According to HSE, rhombohedral ScBi₃O₆ [R3̄] has a computed direct band gap of 3.58 eV.
At the HSE06 with spin-orbit coupling level, tetragonal Pt₂Ge₃ [P4̄c2] shows a HSE06 energy separation between the Fermi level and the nearest Weyl or Dirac point of 0.08 eV, a smallest HSE06 gap on a spherical surface surrounding the Weyl or Dirac crossing closest to the Fermi energy of 0.019 eV and a log10 conduction-band electron density (cm⁻³, HSE06, T = 300 K) of 21.31.
At the r²SCAN level, a (100)-oriented orthorhombic AlMg₁₄CuO₁₆ surface [Pmmm] (remark: may be polar) shows an E_surf of 1.03 J/m2.
At the ensemble Monte Carlo (on r2SCAN's valleys corrected by HSE06, with an input set by hand) level, CaGa2Sb2O7 [R32] (bands: hse06, direction: fastest, kelvin: 300, field: 20, length: 50, deformation: 0.5) (remark: with an input chosen by hand, with couplings borrowed from higher states, still rising where the simulation ends) shows a peak electron drift velocity of 0.72 10⁷ cm/s.
At the r²SCAN level, trigonal Fe₂Si [P3̄m1] shows a shear modulus G of 149 GPa and an E-modulus of 370 GPa.
According to Boltzmann equation in r2SCAN, BeSiSb2 [I-42d] has a fraction of the phonon thermal conductivity carried by interband tunneling at room temperature (r2SCAN BTE) of 0.17 %, a max-to-min anisotropy ratio of the phonon thermal conductivity at room temperature from r²SCAN BTE calculations of 1.07, a lattice contribution to the thermal conductivity along the least conducting axis at room temperature, calculated by solving the BTE with the r²SCAN functional of 76.99 W/(m·K), a mean relative phonon linewidth at room temperature (r2SCAN) of 0.2 % and a BTE-calculated mean phonon thermal conductivity κph at room temperature using the r²SCAN functional of 80.57 W/(m·K).
According to r2SCAN+U, a (100)-oriented orthorhombic VMnCuO₄ surface [Cmcm] has an E_surf of 0.67 J/m2.
According to Boltzmann equation in r2SCAN, monoclinic GaCu₂Te₃ [Cc] has a mean fractional phonon linewidth at room temperature from r²SCAN Boltzmann transport calculations of 0.99 %.